When the Li2ZnSi(0001) surface (P63/mmc) is calculated with r2SCAN meta-GGA, the surface energy is 0.41 J m⁻².